Calculated properties

Task: estimate the r²SCAN result for tetragonal La4PtAg3 [P4/mmm].
Answer: resistivity times mean free path along worst axis 16.3 ×10⁻¹⁶ Ω m²

Q: What does r²SCAN give for Hf2AuSb3 [P-4m2]?
A: The resistivity times mean free path along worst axis is 34.2 ×10⁻¹⁶ Ω m².

Task: estimate the r²SCAN result for orthorhombic Ca2Au3Si [Pmm2].
Answer: resistivity times mean free path along worst axis 17.5 ×10⁻¹⁶ Ω m²

Task: estimate the r²SCAN result for HfZr5N4 [C2/m].
Answer: resistivity times mean free path along worst axis 30.3 ×10⁻¹⁶ Ω m²